Compound & System & Method & Hirshfeld group charge Q of the atoms originating from the first reactant [e] \\
\hline
exit-channel complex of the gas-phase RhCl₃ + SiH₂I₂ → RhCl₂I + SiH₂ClI ligand exchange & singlet & ωB97X-D3(BJ) & -0.21 \\